Computed values

| Formula | Space group | Case | Functional | Remark | Result | experiment |
|---|---|---|---|---|---|---|
| Hf3O8Zr | No. 4 | - | GGA-PBEsol | - | ΔEf -3.6 eV/atom | - |
| rock-salt SrTe | No. 225 | - | GGA-PBEsol | - | volume per atom 36 Å3/atom | - |
| Ga3AlO6 | Cm | neutral Ga vacancy (site 2 of 3), 40-atom cell | GGA-PBE | - | total magnetic moment per cell 3 μ_B; maximum spin magnetic moment on a single atom 0.647 μ_B | - |
| Al2AsSb | No. 160 | neutral Sb_Al defect (next to 3 As and 1 Sb), 28-atom supercell | GGA-PBE | - | average displacement of first-nearest-neighbor atoms away from the defect site 0.261 Å; max. displacement of host atoms 0.333 Å | - |
| Al2NP | R3m | neutral P vacancy, under +0.75% of biaxial strain in the (0001) plane (on the ordered crystal's own axes), 28-atom cell | GGA-PBE | - | total magnetic moment per cell 0.925 μ_B; maximum spin magnetic moment on a single atom 0.102 μ_B | - |
| wurtzite AlAs | - | (11-20)-oriented surface, 10.0 Å slab | PBE+D3(BJ)-ATM | - | surface energy per unit area 0.9 J/m2 | - |
| Pb5Sb | No. 155 | (10-10)-oriented surface, 6.9 Å slab | LDA | doubtful: it includes the strain energy of another functional's geometry | surface energy per unit area 0.4 J/m2 | - |
| Ba2ZrSnO6 | P4/mmm | Lu substituting for Ba, 1 in 6 | PW91 | doubtful: it includes the strain energy of another functional's geometry | substitution energy E_sub 1.1 eV | - |
| MgTe2Zn | No. 156 | - | r²SCAN | - | a-axis lattice constant 4.431 Å; unit-cell edge length c 7.333 Å; density 4.593 g/cm3; ⟨dNN⟩ 2.690 Å; average distance from Zn to its 4 nearest neighbors 2.686 Å | - |
| Fe2O3 | R-3c | Pb substituting for Fe, 1 in 16 | GGA-PBEsol | - | a-axis lattice constant 4.850 Å; unit-cell edge length c 13.30 Å; doped-site bond distance d_avg, averaged over the 6 nearest neighbours 2.191 Å; change in average atomic volume 7.483 % | - |
| AlSb | No. 63 | (110)-oriented surface, 12.5 Å slab | GGA-PBEsol | - | WF 4.7 eV | AlSb (phase not stated): work function 4.86 eV (single crystal, (110) face, n-type) |
| C5Hf2Si3 | No. 8 | Ta_Hf defect (site 1 of 2), 1-in-6 replacement | r²SCAN | doubtful: the moment doesn't fit the electron count, so bands are partly filled on this k-mesh | total magnetic moment per cell 0.877 μ_B; maximum spin magnetic moment on a single atom 0.144 μ_B | - |